orthorhombic lithium tantalate (010) surface (space group No. 63), t$_{film}$ = 7.5 Å | MACE-MPA-0+D3(BJ) (machine-learned potential) | surface energy: 2.87 J/m2